Calculations on the reaction Ru(CH3)Cp(CO)2* + O* → Ru(CH3)(CO)2* + cyclo[CH(O)CHCHCHCH]* on Ru(0001) with harmonic transition-state theory on RPBE//rev-vdW-DF2 (remark: only an estimate, as no saddle converged) yield a log10 of the forward rate constant in s⁻¹ (200 °C, per site at unit coverages) of -5.9, a log10 of the forward rate constant in s⁻¹ (300 °C, per site at unit coverages) of -2.5, a log10 of the forward rate constant in s⁻¹ (400 °C, per site at unit coverages) of -0.1 and a log10 of the backward rate constant in s⁻¹ (300 °C, per site at unit coverages) of 1.6. With harmonic transition-state theory on r²SCAN+rVV10//rev-vdW-DF2, we obtain for the Langmuir–Hinshelwood step MoO2F2* + AlH3* → AlH3F* + MoO2F* on Mo(110) (remark: the same calculation in rev-vdW-DF2 missed its lab check on barriers; a much lower path may exist; DFT didn't follow the whole path; a reactant or product has no intact minimum) a log10 of the forward rate constant in s⁻¹ (200 °C, per site at unit coverages) of -0.2, a log10 of the forward rate constant in s⁻¹ (300 °C, per site at unit coverages) of 2.0 and a log10 of the forward rate constant in s⁻¹ (400 °C, per site at unit coverages) of 3.6. With harmonic transition-state theory on optB88-vdW//rev-vdW-DF2, we obtain for the reaction HCOOH* → CHOH* + O* on Rh(211) precovered with 1.7 hfac per nm² (1.78 nm² cell, hfac: hexafluoroacetylacetonate) (remark: the same calculation in rev-vdW-DF2 missed its lab check on clean surfaces' barriers; the search may have missed a lower arrangement of the layer) a log10 of the forward rate constant in s⁻¹ (200 °C) of 0.2, a log10 of the forward rate constant in s⁻¹ (300 °C) of 2.3, a log10 of the forward rate constant in s⁻¹ (400 °C) of 3.7 and a log10 of the backward rate constant in s⁻¹ (300 °C, per site at unit coverages) of 3.4.